First-principles data

p(2×2)-reconstructed clean Si(100) with buckled dimers, one impact of a neutral 50 eV Ar atom, incident at 75° from the normal, on a line that passes 1.56 Å from Si at the top and 1.55 Å from Si 0.7 Å below the top, slab at 0 K, depths below the host's highest atom, negative above it
functional: r2SCAN molecular dynamics
remark: one trajectory, not a mean
lattice kinetic energy of the slab at time 132.9 fs: 2.64 eV
lattice kinetic energy of the slab at time 173.7 fs: 2.63 eV

bare W(110), one impact of a neutral 25 eV Ar atom, incident along the normal, on a line that passes 0.87 Å from W at the top and 0.84 Å from W 2.1 Å below the top, slab at 0 K, depths below the host's highest atom, negative above it
functional: r2SCAN molecular dynamics
remark: one trajectory, not a mean
lattice kinetic energy of the slab at time 143.8 fs: 2.65 eV
lattice kinetic energy of the slab at time 311.8 fs: 3.15 eV

bare Pt(111), one impact of a neutral 14.3 eV Xe atom, incident at 45° from the normal, on a line that passes 1.08 Å from Pt at the top and 1.87 Å from Pt at the top, slab at 0 K, depths below the host's highest atom, negative above it
functional: r2SCAN molecular dynamics
remark: one trajectory, not a mean
lattice kinetic energy of the slab at time 90.7 fs: 1.38 eV
lattice kinetic energy of the slab at time 94.8 fs: 2.28 eV
lattice kinetic energy of the slab at time 133.6 fs: 3.43 eV
lattice kinetic energy of the slab at time 173.5 fs: 3.01 eV
lattice kinetic energy of the slab at time 232.6 fs: 1.94 eV
lattice kinetic energy of the slab at time 272.2 fs: 2.15 eV